Within r2SCAN linear response, Br2 Ca2 Cu1 O2 (I4/mmm) is found to have an energy width of the spin-wave dispersion from a linear-response (LR) calculation of 527 meV, a Curie-Weiss temperature from linear response of -278 K, a magnon velocity from linear response of 169.5 km s⁻¹ and a mean-field T_N from linear-response exchange constants of 461 K.
F1 Fe1 O3 Sr2 (P4/mmm) was studied in r2SCAN linear response, where its energy width of the spin-wave dispersion from a linear-response (LR) calculation equals 144 meV, its Curie-Weiss temperature from linear response equals -1262 K and its magnon velocity from linear response equals 52.7 km s⁻¹.
RbPbBiFe2S6 (C2/m) was studied in r2SCAN linear response, where its energy width of the spin-wave dispersion from a linear-response (LR) calculation equals 152 meV, its Curie-Weiss temperature from linear response equals -1205 K and its magnon velocity from linear response equals 62.4 km s⁻¹.
Within r2SCAN linear response, Cs1 Fe1 P2 Zn1 (I-4m2) is found to have an energy width of the spin-wave dispersion from a linear-response (LR) calculation of 210 meV, a Curie-Weiss temperature from linear response of -1148 K and a magnon velocity from linear response of 88.2 km s⁻¹.
BaReO3 (Pm-3m) was studied in r2SCAN linear response, where its energy width of the spin-wave dispersion from a linear-response (LR) calculation equals 348 meV, its Curie-Weiss temperature from linear response equals -1110 K and its magnon velocity from linear response equals 122.0 km s⁻¹.
Within r2SCAN linear response, Fe1 Li1 Se2 (I-42d) is found to have an energy width of the spin-wave dispersion from a linear-response (LR) calculation of 158 meV, a Curie-Weiss temperature from linear response of -1177 K and a magnon velocity from linear response of 64.8 km s⁻¹.
Within r2SCAN linear response, Ac3 Fe4 La1 O12 (C2/m) is found to have an energy width of the spin-wave dispersion from a linear-response (LR) calculation of 110 meV, a Curie-Weiss temperature from linear response of -871 K and a magnon velocity from linear response of 39.2 km s⁻¹.
La1 O3 W1 (R-3c) was studied in r2SCAN linear response, where its energy width of the spin-wave dispersion from a linear-response (LR) calculation equals 263 meV, its Curie-Weiss temperature from linear response equals -952 K and its magnon velocity from linear response equals 92.7 km s⁻¹.
Within r2SCAN linear response, Mn1 Ni2 Se3 (P63/mcm) is found to have an energy width of the spin-wave dispersion from a linear-response (LR) calculation of 282 meV, a Curie-Weiss temperature from linear response of -586 K and a magnon velocity from linear response of 57.1 km s⁻¹.
Within r2SCAN linear response, C2 Cu1 K2 O8 Sr2 (Cmce) is found to have an energy width of the spin-wave dispersion from a linear-response (LR) calculation of 515 meV, a Curie-Weiss temperature from linear response of -333 K and a magnon velocity from linear response of 142.9 km s⁻¹.
Cu1 O2 Zn1 (Pmma) was studied in r2SCAN linear response, where its energy width of the spin-wave dispersion from a linear-response (LR) calculation equals 404 meV, its Curie-Weiss temperature from linear response equals -235 K and its magnon velocity from linear response equals 170.9 km s⁻¹.
Ruddlesden-Popper K3Ni2F7 was studied in r2SCAN linear response, where its energy width of the spin-wave dispersion from a linear-response (LR) calculation equals 91 meV, its Curie-Weiss temperature from linear response equals -340 K, its magnon velocity from linear response equals 35.7 km s⁻¹ and its mean-field T_N from linear-response exchange constants equals 335 K.
Co4 Cu1 O5 (C2/m) was studied in r2SCAN linear response, where its energy width of the spin-wave dispersion from a linear-response (LR) calculation equals 298 meV.
Cr1 S1 (C2/c) was studied in r2SCAN linear response, where its energy width of the spin-wave dispersion from a linear-response (LR) calculation equals 125 meV, its Curie-Weiss temperature from linear response equals -221 K and its magnon velocity from linear response equals 31.5 km s⁻¹. In the lab, Cr1 S1 (C2/c) shows a Curie-Weiss temperature of -695 K.
Within r2SCAN linear response, Cs1 F4 Mo1 (P4/mmm) is found to have an energy width of the spin-wave dispersion from a linear-response (LR) calculation of 64 meV, a Curie-Weiss temperature from linear response of -344 K and a magnon velocity from linear response of 28.3 km s⁻¹.
Within r2SCAN linear response, Br4 Cl3 K3 Ni2 (Immm) is found to have an energy width of the spin-wave dispersion from a linear-response (LR) calculation of 176 meV, a Curie-Weiss temperature from linear response of -608 K and a magnon velocity from linear response of 91.4 km s⁻¹.